DFT results

Formula & Space group & Case & experiment & Functional & Remark & Surface energy [J m-2] \\
\hline
wurtzite MgO & P63mc & (11-20) surface, 16.5 Å film & MgO (Fm-3m): mean surface energy 1 J/m² (298 K, in vacuum or inert gas) & LDA & doubtful: it includes the strain energy of another functional's geometry & 1.7 \\